Relaxed structures from a DFT study of Ru(CH2CHCHCH2)(PhEt) adsorbed on Ru(10-15) precovered with 11.8 H per nm²

They can include metastable forms and reference structures, such as a clean host or a free molecule. Learned potentials proposed many of the starting structures, and made any amorphous part.

A slab (C12H36Ru101), relaxed in rev-vdW-DF2 with the first 50 atoms held:
149
Lattice="14.2115 0 0 -6.4626 11.9131 0 0 0 27.5" pbc="T T F"
Ru 7.378 0.919 6
Ru 6.086 3.301 6
Ru 4.793 5.684 6
Ru 3.501 8.067 6
Ru 2.208 10.449 6
Ru 0.273 0.148 6.134
Ru -1.02 2.53 6.134
Ru -2.312 4.913 6.134
Ru -3.605 7.296 6.134
Ru -4.897 9.678 6.134
Ru 4.793 1.058 6.803
Ru 3.501 3.441 6.803
Ru 2.208 5.824 6.803
Ru 0.916 8.206 6.803
Ru -0.377 10.589 6.803
Ru 11.899 0.287 6.937
Ru 10.607 2.67 6.937
Ru 9.314 5.053 6.937
Ru 8.022 7.435 6.937
Ru 6.729 9.818 6.937
Ru 2.208 1.198 7.607
Ru 0.916 3.581 7.607
Ru -0.377 5.963 7.607
Ru -1.669 8.346 7.607
Ru -2.962 10.729 7.607
Ru 9.314 0.427 7.741
Ru 8.022 2.81 7.741
Ru 6.729 5.192 7.741
Ru 5.437 7.575 7.741
Ru 4.144 9.957 7.741
Ru -0.377 1.338 8.41
Ru -1.669 3.72 8.41
Ru -2.962 6.103 8.41
Ru -4.254 8.485 8.41
Ru -5.547 10.868 8.41
Ru 6.729 0.567 8.544
Ru 5.437 2.949 8.544
Ru 4.144 5.332 8.544
Ru 2.852 7.714 8.544
Ru 1.559 10.097 8.544
Ru 11.25 1.477 9.214
Ru 9.957 3.86 9.214
Ru 8.665 6.242 9.214
Ru 7.372 8.625 9.214
Ru 6.08 11.008 9.214
Ru 4.144 0.706 9.348
Ru 2.852 3.089 9.348
Ru 1.559 5.471 9.348
Ru 0.267 7.854 9.348
Ru -1.026 10.237 9.348
Ru 8.657 1.62 10.002
Ru 7.363 4.006 10.005
Ru 6.076 6.377 10.014
Ru 4.777 8.761 10.002
Ru 3.483 11.144 10.007
Ru 1.568 0.837 10.12
Ru 0.268 3.232 10.119
Ru -1.036 5.615 10.126
Ru -2.329 7.989 10.12
Ru -3.612 10.37 10.12
Ru 6.073 1.758 10.774
Ru 4.778 4.132 10.763
Ru 3.488 6.519 10.777
Ru 2.194 8.899 10.769
Ru 0.902 11.283 10.774
Ru 13.188 0.967 10.924
Ru 10.601 5.724 10.942
Ru 9.308 8.143 10.923
Ru 11.887 3.363 10.965
Ru 8.009 10.507 10.983
Ru 3.466 1.91 11.613
Ru 2.2 4.249 11.612
Ru 0.883 6.64 11.603
Ru -0.43 9.007 11.617
Ru -1.715 11.417 11.616
Ru 10.583 1.143 11.705
Ru 9.276 3.475 11.7
Ru 7.977 5.899 11.732
Ru 6.728 8.246 11.708
Ru 5.419 10.657 11.717
Ru -2.999 9.181 12.337
Ru 0.899 2.03 12.351
Ru -0.376 4.412 12.385
Ru -1.729 6.772 12.369
Ru -4.314 11.527 12.386
Ru 7.993 1.231 12.496
Ru 6.696 3.675 12.526
Ru 5.391 5.973 12.497
Ru 4.095 8.378 12.542
Ru 2.798 10.788 12.545
H 7.845 7.441 12.924
H 5.677 9.22 12.908
H 4.4 11.656 12.927
H 3.831 0.571 13.043
Ru 12.602 2.154 13.146
H 1.248 5.282 13.084
Ru 10.002 6.934 13.148
H -0.069 7.695 13.075
H -1.363 10.079 13.083
Ru 7.372 11.751 13.144
Ru 11.161 4.429 13.234
Ru 8.721 9.28 13.212
Ru 5.453 1.442 13.323
Ru 4.174 3.797 13.288
Ru 2.869 6.153 13.328
Ru 1.564 8.556 13.314
Ru 0.266 10.944 13.321
H 0.014 3.099 13.605
H -1.46 5.372 13.613
H 1.248 0.62 13.681
H 7.003 2.324 13.801
H 4.425 7.007 13.811
H 3.123 9.397 13.832
H 1.831 11.779 13.84
H 7.356 10.182 13.924
Ru 8.634 4.864 13.967
H 9.845 2.224 14.38
H 5.878 0.119 14.472
H 4.647 2.538 14.491
H 3.338 4.863 14.483
H 1.976 7.228 14.462
H 0.692 9.632 14.473
C 10.016 3.228 14.78
H 11.243 0.653 15.019
C 12.234 1.116 15.03
H 5.719 8.709 14.998
C -4.312 8.257 15.226
C 12.387 2.504 15.333
C 11.322 3.494 15.314
H -3.493 8.975 15.296
H 13.03 0.447 15.403
H 9.117 3.538 15.398
C 10.208 6.872 15.378
C 8.548 8.725 15.391
H -2.962 6.617 15.587
C 7.502 7.772 15.693
H -0.883 2.836 15.778
C 9.171 5.934 15.785
H 8.421 9.739 15.775
C 7.812 6.425 15.851
C 6.106 8.267 15.935
H 11.469 4.359 15.967
H 7.028 5.759 16.222
H 5.452 7.41 16.16
H 9.457 5.179 16.527
H 6.561 10.228 16.813
C 5.992 9.317 17.049
H 4.941 9.611 17.177
H 6.361 8.925 18.008
